DFT results

Ta2CrFe3 [R-3m, #166] / DFT (PBEsol) / E_form -0.22 eV/atom
GdAu2In [Fm-3m, #225] / r2SCAN meta-GGA (remark: doubtful: it includes the strain energy of another functional's geometry) / E_form -0.74 eV/atom
Hf3Zr2TaN6 [P3m1, #156] / DFT (PBEsol) / E_form -1.75 eV/atom
Ca3PdCu [P2_1/m, #11] / DFT (PBEsol) / E_form -0.33 eV/atom
BiSbSi3S9 [P6_3, #173] / DFT (PBEsol) / E_form -0.43 eV/atom
Ag2ZnAsSe2S2 [C2, #5] / r2SCAN meta-GGA / E_form -0.24 eV/atom
K2NaIrH6 [Fm-3m, #225] / r2SCAN+SOC / E_form -0.46 eV/atom
IrPtGe4 [I4_1/amd, #141] / PET-OMAD-S (machine-learned potential) / E_form -0.32 eV/atom
Mg3N2 [Ia-3] / PET-OMAD-S+D3(BJ) (machine-learned potential) / E_form -0.93 eV/atom; vs measured: formation enthalpy = -463.2 kJ/mol (298 K)
Ba6PtAs2 [C2/m, #12] / DFT-LDA (remark: doubtful: it includes the strain energy of another functional's geometry) / E_form -0.72 eV/atom
Nb8RuIr3Co12 [R-3m, #166] / DFT (PBEsol) / E_form -0.24 eV/atom
SnGePb5Si [P222, #16] / PET-OMAD-S (machine-learned potential) / E_form 0.30 eV/atom
SbGaTe3 [P2_1/m, #11], 2D slab, 1-layer slab / SCAN+rVV10 (remark: doubtful: it includes the strain energy of another functional's geometry) / E_form -0.10 eV/atom
MnCoCdSi [P4mm] / MACE-MPA-0 (machine-learned potential) / E_form -0.16 eV/atom
LaPTe [Pnma, #62] / r2SCAN+D4 / E_form -1.43 eV/atom
CsNaZnS2 [C2/c, #15] / PET-OMAD-S (machine-learned potential) / E_form -1.05 eV/atom
Cd4ZnSe2S2Te [C2, #5] / r2SCAN meta-GGA / E_form -0.72 eV/atom
BaSrSn2O4 [Pmm2, #25] / PBEsol+D3(BJ) (remark: doubtful: it includes the strain energy of another functional's geometry) / E_form -2.03 eV/atom
Cs4NiO4 [C2/m, #12] / r2SCAN meta-GGA / E_form -1.21 eV/atom
VMo4 [C2/m] / HSE06 hybrid DFT (remark: doubtful: it includes the strain energy of another functional's geometry) / E_form -0.08 eV/atom
Sr4Zn3HgO8 [R-3m] / DFT (PBEsol) / E_form -1.97 eV/atom
Ba3NiRu2Ir3Sb5As [P1] / r2SCAN meta-GGA / E_form -0.58 eV/atom
CaCd2TeO6 [R3, #146] / SevenNet-0 (machine-learned potential) / E_form -1.58 eV/atom
Hf2WGa3 [R-3m, #166] / MACE-MPA-0 (machine-learned potential) / E_form -0.34 eV/atom
HfTi2N3 [C2/m, #12] / DFT (PBEsol) / E_form -1.95 eV/atom
PtAlIn3Ga [I2_12_12_1, #24] / r2SCAN meta-GGA / E_form -0.33 eV/atom
MnFe6Pt3Ni4 [P4mm, #99] / HSE06 hybrid DFT / E_form -0.34 eV/atom
Ni6Co5Pt [Pm, #6] / DFT (PBEsol) / E_form 0.00 eV/atom
Sc3Zr3MnSb2 [P-62m, #189] / PET-OMat-S (machine-learned potential) / E_form -0.54 eV/atom
NaScAsPO7 [P1, #1] / r2SCAN meta-GGA / E_form -2.52 eV/atom
SrCa2ZnO4 [Cmcm] / HSE06 hybrid DFT (remark: doubtful: it includes the strain energy of another functional's geometry) / E_form -2.57 eV/atom
Mg7CdSi4 [P-43m, #215] / SCAN / E_form -0.15 eV/atom